Mg3S2Se [I-4m2, no. 119] was studied in LDA, where its formation energy from the elements equals -1.34 eV atom⁻¹.

Co4Ir [I4/mmm, no. 139] was studied in MACE-MPA-0 (machine-learned potential), where its formation energy from the elements equals 0.06 eV atom⁻¹.

Sc2InGaO6 [Cm] was studied in LDA, where its formation energy from the elements equals -2.85 eV atom⁻¹.

Cu7Mo3Ti3 [R3m, no. 160] was studied in r2SCAN+rVV10, where its formation energy from the elements equals 0.06 eV atom⁻¹.

Within PET-OMAD-S (machine-learned potential), Sc3Al2N5 [C2/m] is found to have a formation energy from the elements of -1.70 eV atom⁻¹.

Within PET-OMat-S (machine-learned potential), GeSi2C3 [I-4m2, no. 119] is found to have a formation energy from the elements of -0.05 eV atom⁻¹.

Al4CuIr [Cmmm, no. 65] was studied in PET-OMat-S (machine-learned potential), where its formation energy from the elements equals -0.35 eV atom⁻¹.

InLaSeTe [R3m, no. 160] was studied in PBE, where its formation energy from the elements equals -1.26 eV atom⁻¹.

Within vdW-DF-C09, CoMnBaAs2 [I-4m2, no. 119] (remark: doubtful) is found to have a formation energy from the elements of -0.62 eV atom⁻¹.

ordered WS0.25Te1.75 [Cm, no. 8] was studied in LDA (remark: doubtful: it includes the strain energy of another functional's geometry), where its formation energy from the elements equals -0.19 eV atom⁻¹.

ordered SnSe0.2Te0.8 [C2/m, no. 12] was studied in PET-OMAD-S (machine-learned potential), where its formation energy from the elements equals -0.32 eV atom⁻¹.

Within r²SCAN, Hf2SrSnO6 [P4/mmm, no. 123] is found to have a formation energy from the elements of -3.18 eV atom⁻¹.

ordered Si0.5Sn0.5 [P-3m1, no. 164] was studied in revTPSS (remark: doubtful: it includes the strain energy of another functional's geometry), where its formation energy from the elements equals 0.24 eV atom⁻¹.

Within PBEsol, ZnSn4S5 [I4/mmm, no. 139] is found to have a formation energy from the elements of -0.45 eV atom⁻¹.

ordered In0.75Al0.25Bi [P3m1, no. 156] was studied in MS2 (remark: doubtful: it includes the strain energy of another functional's geometry), where its formation energy from the elements equals 0.07 eV atom⁻¹.

CuSnPF [P4/mmm, no. 123] was studied in PBEsol, where its formation energy from the elements equals -0.66 eV atom⁻¹.

lead scandium tantalate [Pmm2, no. 25] was studied in LDA, where its formation energy from the elements equals -2.78 eV atom⁻¹.

Within PET-OMat-S (machine-learned potential), PdPtGeSi [Pm, no. 6] is found to have a formation energy from the elements of -0.53 eV atom⁻¹.

Al4B4N7As [Pm, no. 6] was studied in r2SCAN+rVV10, where its formation energy from the elements equals -0.87 eV atom⁻¹.

Within WC, AlAuCa6 [C2/m, no. 12] (remark: doubtful: it includes the strain energy of another functional's geometry) is found to have a formation energy from the elements of -0.20 eV atom⁻¹.

ordered Cd0.5Mg0.5Te [P3m1, no. 156] was studied in PBEsol, where its formation energy from the elements equals -0.60 eV atom⁻¹.

YTiO3 [P63/mmc] was studied in PW91 (remark: doubtful: it includes the strain energy of another functional's geometry), where its formation energy from the elements equals -3.31 eV atom⁻¹.

Within rSCAN, CdGe2Te3 [P-3m1, no. 164] (remark: doubtful: it includes the strain energy of another functional's geometry) is found to have a formation energy from the elements of -0.12 eV atom⁻¹.

Within PET-MAD-S 1.6 (machine-learned potential), zinc-blende GaBi [F-43m] is found to have a formation energy from the elements of -0.03 eV atom⁻¹.

GaInS3 [P6_3/mmc, no. 194] was studied in WC (remark: doubtful: it includes the strain energy of another functional's geometry), where its formation energy from the elements equals -0.50 eV atom⁻¹.

MoHfN2 [P-3m1, no. 164] was studied in SCAN (remark: doubtful: it includes the strain energy of another functional's geometry), where its formation energy from the elements equals -0.99 eV atom⁻¹.

NbTaTiC3 [P-3m1, no. 164] (P-3m1 order with 0% unlike pairs) was studied in PBE, where its formation energy from the elements equals -0.74 eV atom⁻¹.

Within PBEsol, ordered Zr0.75Ti0.25O2 [Pm-3m, no. 221] is found to have a formation energy from the elements of -3.30 eV atom⁻¹.

Within vdW-DF-cx, ordered Sn0.625Ge0.375O [P4mm, no. 99] (P4mm order with 17% unlike pairs) (remark: doubtful: it includes the strain energy of another functional's geometry) is found to have a formation energy from the elements of -1.27 eV atom⁻¹.

InAlHgO2Se2 [C2, no. 5] was studied in PBE, where its formation energy from the elements equals -1.04 eV atom⁻¹.

SnHfSrPbO6 [P4/mmm, no. 123] was studied in vdW-DF-C09, where its formation energy from the elements equals -2.62 eV atom⁻¹.

ordered Pd2Si0.5Ge0.5 [P-6m2, no. 187] was studied in revPBE (remark: doubtful: it includes the strain energy of another functional's geometry), where its formation energy from the elements equals -0.38 eV atom⁻¹.